Computed values

Task: estimate the r2SCAN meta-GGA result for a He_{i} center in tetragonal SrCaZr10Bi2N5 (space group P-4m2, tetragonal).
Answer: binding energy of one added He atom -0.67 eV, volume that one added He atom takes up 5.0 Å³ and change of the cell's net moment with one He atom added 0.00 μB

Q: What does r2SCAN meta-GGA give for a He_{i} center in tetragonal Ca2OsO6 (space group P4_2/mnm, tetragonal)?
A: The binding energy of one added He atom is -0.28 eV, the volume that one added He atom takes up is -46.5 Å³ and the change of the cell's net moment with one He atom added is 0.00 μB.

Q: What does r2SCAN meta-GGA give for a He_{i} center in 2H-NaTaS2?
A: The binding energy of one added He atom is -1.03 eV, the volume that one added He atom takes up is 7.0 Å³ and the change of the cell's net moment with one He atom added is 0.00 μB.

Task: estimate the r2SCAN meta-GGA result for a He_{i} center in tetragonal KLa3S2F6 (space group P4mm, tetragonal).
Answer: binding energy of one added He atom -0.08 eV, volume that one added He atom takes up 1.6 Å³ and change of the cell's net moment with one He atom added 0.00 μB